Calculated properties

pyrochlore lutetium titanate (space group Fd-3m, no. 227), ε_biax = +1% in the (001) plane, all other strains zero
functional: HSE06+BSE
BSE refractive index at 589 nm: 2.438

rhombohedral CdY₂SiO₆ (space group R-3, no. 148)
functional: G0W0+BSE
BSE refractive index at 589 nm: 2.128

rhombohedral CsBaF₃ (space group R3c, no. 161)
functional: G0W0+BSE
BSE refractive index at 589 nm: 1.542

rhombohedral La₂PbSnO₆ (space group R-3, no. 148)
functional: HSE06+BSE
BSE refractive index at 589 nm: 2.321

monoclinic BaGeAs₂O₈ (space group C2/m, no. 12), (001)-plane biaxial strain: -3%
functional: G0W0+BSE
BSE refractive index at 589 nm: 1.811

tetragonal MgInBr₂Cl (space group P4/mmm, no. 123), +2% uniaxial strain parallel to [110]
functional: HSE06+BSE
BSE refractive index at 589 nm: 2.424

orthorhombic zinc silicon nitride (space group Pna2₁, no. 33)
functional: HSE06+BSE
BSE refractive index at 589 nm: 2.300
observed: ZnSiN2 (Pna21): refractive index = 2.18 (film, at 676.4 nm, in the basal plane, TM guided mode, assumed to be n_y)

orthorhombic BaSr₅Si₂O₁₀ (space group Fmm2, no. 42), (001)-plane biaxial strain: -1.2%
functional: G0W0+BSE
BSE refractive index at 589 nm: 1.879

tetragonal NaBaSeF (space group P4/nmm, no. 129)
functional: G0W0+BSE
BSE refractive index at 589 nm: 2.006

8H-silicon carbide, -1.5% uniaxial strain parallel to [1-100]
functional: HSE06+BSE
BSE refractive index at 589 nm: 2.718
observed: unstrained SiC (6H, P63mc): refractive index = 2.655

spinel silicon nitride, sheared by +3.6% between the [001] and [110] axes
functional: HSE06+BSE
BSE refractive index at 589 nm: 2.333
observed: unstrained Si3N4 (amorphous): refractive index = 2.05

monoclinic BiGaO₃ (space group Cm, no. 8), (001)-plane biaxial strain: -1%
functional: HSE06+BSE
BSE refractive index at 589 nm: 2.408

LaYO3 (space group P3m1), 3 + 3 superlattice
functional: HSE06+BSE
BSE refractive index at 589 nm: 2.142

trigonal CdMg₂O₃ (space group P-3m1, no. 164)
functional: HSE06+BSE
BSE refractive index at 589 nm: 2.066

tetragonal strontium orthogermanate (space group I4/mmm, no. 139), (001)-plane biaxial strain: +0.5%
functional: HSE06+BSE
BSE refractive index at 589 nm: 2.047

rhombohedral Ga₄AlBN₆ (space group R3, no. 146), at 6 gigapascals
functional: HSE06+BSE
BSE refractive index at 589 nm: 2.369

rhombohedral Zn₂AlGa₃O₈ (space group R-3m, no. 166)
functional: G0W0+BSE
BSE refractive index at 589 nm: 1.900

rhombohedral magnesium metagermanate (space group R32, no. 155)
functional: G0W0+BSE
BSE refractive index at 589 nm: 1.882
observed: MgGeO3 (phase not stated): refractive index = 1.741 (at 589 nm, least principal value)

rhombohedral Ba₂BiNbO₆ (space group R-3, no. 148), (0001)-plane biaxial strain: -2%
functional: HSE06+BSE
BSE refractive index at 589 nm: 2.549

hexagonal strontium zinc oxysulfide (space group P6₃mc, no. 186), in the BaZnOS lattice
functional: HSE06+BSE
BSE refractive index at 589 nm: 2.428

monoclinic GaAl₃N₄ (space group Pm, no. 6)
functional: HSE06+BSE
BSE refractive index at 589 nm: 2.203

AlB2N3 (space group P-4m2), +0.5% biaxial strain in the (001) plane
functional: HSE06+BSE
BSE refractive index at 589 nm: 2.191

GeSiO4 (space group Cmmm), +4.5% shear strain between [001] and [100]
functional: HSE06+BSE
BSE refractive index at 589 nm: 1.934

GaInAl2O6 (space group P-3m1)
functional: HSE06+BSE
BSE refractive index at 589 nm: 1.954

tetragonal HfZrGe₂O₈ (space group I-4m2, no. 119)
functional: HSE06+BSE
BSE refractive index at 589 nm: 2.079

MgZnO2 (space group R3m), +2.4% biaxial strain in the (10-10) plane
functional: G0W0+BSE
BSE refractive index at 589 nm: 1.975

monoclinic Na₂TlInBr₄ (space group P2/m, no. 10), +1.5% uniaxial strain parallel to [100]
functional: HSE06+BSE
BSE refractive index at 589 nm: 2.304

tetragonal potassium metaborate (space group I-42d, no. 122)
functional: HSE06+BSE
BSE refractive index at 589 nm: 1.787
observed: KBO2 (hexagonal, R-3c): refractive index = 1.45 (at 589 nm, along c)

rhombohedral GaAlN₂ (space group R3m, no. 160), +1% [11-20] uniaxial strain, lateral dimensions fixed
functional: HSE06+BSE
BSE refractive index at 589 nm: 2.391

monoclinic zinc pyroarsenate (space group C2/m, no. 12), in the Mn₂As₂O₇ lattice
functional: G0W0+BSE
BSE refractive index at 589 nm: 1.869

tetragonal Fr₃YF₆ (space group I4/m, no. 87)
functional: HSE06+BSE
BSE refractive index at 589 nm: 1.581

tetragonal Ga₂AlN₃ (space group I-4m2, no. 119), at 10 gigapascals
functional: G0W0+BSE
BSE refractive index at 589 nm: 2.231